Computed values

| formula | case | method | remark | r(O-Al) [Å] | surface–adsorbate O–Ti bond length [Å] | accepted H-bond length (H···acceptor, O donor) [Å] |
|---|---|---|---|---|---|---|
| a-Al2O3 (7.2 OH/nm²) | surface O atom (bonded to 2 Al, and to Ti of the adsorbate; accepting an H bond from O; 2.4 Å below the adsorbate-free surface's top heavy atom) beside intact adsorbed TiCl4, adsorption density 0.90 nm⁻² | r²SCAN+rVV10 | one small patch, and a learned potential made the glass; the surface is metastable, as it has a lower form | 1.78 | 2.45 | 1.53 |